DFT results

Calculations on cesium trifluorozincate (CsZnF3) (P6_3/mmc) with hybrid DFT (HSE06) yield a theoretical minimum direct band gap of 7.28 eV and a theoretical band gap with SOC of 7.25 eV.

Calculations on lithium copper pyrophosphate (Li2CuP2O7) (C2/c) with hybrid DFT (HSE06) yield a theoretical minimum direct band gap of 4.44 eV.